Computed values

compound  space group  system  functional  remark  result
ZnCdC2O6  #148  neutral missing oxygen atom (VO), supercell size: 40 atoms, reference: pure elements  LDA  doubtful: it includes the strain energy of another functional's geometry  formation energy 4.93 eV
Sc2Y  #166  (11-20) surface, t_film = 8.4 Å  PBEsol  -  work function 3.09 eV